Calculated properties

| compound | case | method | result |
|---|---|---|---|
| product complex of the gas-phase abstraction Ru(chd)(CO)3 + O → Ru(cyclo[CH2CHCHCHCHCH])(CO)3 + OH | triplet; chd: 1,3-cyclohexadiene | ωB97X-V | C–H separation for the bond that undergoes scission in the reaction 6.08 Å; MBO of the C–H bond that breaks in the reaction 0.00; O–H separation for the bond created by the reaction 0.96 Å; O–H Mayer BO (bond made in the reaction) 0.97 |
| the reactant complex of the gas-phase abstraction Co(Me-amd)2 + CH3 → Co(CH3NC(CH3)NCH2)(Me-amd) + CH4 | triplet; Me-amd: N,N'-dimethylacetamidinate | ωB97X-D3(BJ) | C–H separation for the bond that undergoes scission in the reaction 1.10 Å; MBO of the C–H bond that breaks in the reaction 0.96; C–H separation for the bond created by the reaction 2.97 Å; C–H Mayer BO (bond made in the reaction) 0.00 |